Simulation summary

Calculations on an NbOI2-type monolayer of NbOCl2 in its polar form (doped by two symmetric gates, carriers at 300 K, atoms held fixed) with r²SCAN+rVV10 (remark: not checked against measurements; rough if the carriers fill a light pocket) yield an E<sub>F</sub> − E<sub>VBM</sub> at a hole doping of 10×10¹³ cm⁻² of 16 meV, an E<sub>F</sub> − E<sub>VBM</sub> at a hole doping of 3×10¹³ cm⁻² of 54 meV, an E<sub>F</sub> − E<sub>VBM</sub> at a hole doping of 1×10¹³ cm⁻² of 83 meV, an E<sub>F</sub> relative to the CBM (n<sub>s</sub> = 1×10¹³ cm⁻²) of 17 meV and an E<sub>F</sub> relative to the CBM (n<sub>s</sub> = 3×10¹³ cm⁻²) of 77 meV.
With r²SCAN+rVV10, we obtain for an α-In2Se3-type monolayer of In2S3 in its polar form (the polar form is taken with its fourfold metal below and sixfold above, doped by two symmetric gates, carriers at 300 K, atoms held fixed) (remark: not checked against measurements; rough if the carriers fill a light pocket) an E<sub>F</sub> − E<sub>VBM</sub> at a hole doping of 10×10¹³ cm⁻² of -22 meV, an E<sub>F</sub> − E<sub>VBM</sub> at a hole doping of 3×10¹³ cm⁻² of 20 meV, an E<sub>F</sub> − E<sub>VBM</sub> at a hole doping of 1×10¹³ cm⁻² of 52 meV, an E<sub>F</sub> relative to the CBM (n<sub>s</sub> = 1×10¹³ cm⁻²) of 82 meV and an E<sub>F</sub> relative to the CBM (n<sub>s</sub> = 3×10¹³ cm⁻²) of 253 meV.
Calculations on an SnS-type monolayer of SnS in its polar form (doped by two symmetric gates, carriers at 300 K, atoms held fixed) with LDA (remark: not checked against measurements; rough if the carriers fill a light pocket) yield an E<sub>F</sub> − E<sub>VBM</sub> at a hole doping of 10×10¹³ cm⁻² of -196 meV, an E<sub>F</sub> − E<sub>VBM</sub> at a hole doping of 3×10¹³ cm⁻² of -103 meV, an E<sub>F</sub> − E<sub>VBM</sub> at a hole doping of 1×10¹³ cm⁻² of -30 meV, an E<sub>F</sub> relative to the CBM (n<sub>s</sub> = 1×10¹³ cm⁻²) of 13 meV and an E<sub>F</sub> relative to the CBM (n<sub>s</sub> = 3×10¹³ cm⁻²) of 78 meV.
Calculations on an α-In2Se3-type monolayer of Ga2Se3 in its polar form (the polar form is taken with its fourfold metal below and sixfold above, doped by two symmetric gates, carriers at 300 K, atoms held fixed) with GGA-PBEsol (remark: not checked against measurements; rough if the carriers fill a light pocket) yield an E<sub>F</sub> − E<sub>VBM</sub> at a hole doping of 10×10¹³ cm⁻² of -67 meV, an E<sub>F</sub> − E<sub>VBM</sub> at a hole doping of 3×10¹³ cm⁻² of -4 meV, an E<sub>F</sub> − E<sub>VBM</sub> at a hole doping of 1×10¹³ cm⁻² of 34 meV, an E<sub>F</sub> relative to the CBM (n<sub>s</sub> = 1×10¹³ cm⁻²) of 88 meV and an E<sub>F</sub> relative to the CBM (n<sub>s</sub> = 3×10¹³ cm⁻²) of 145 meV.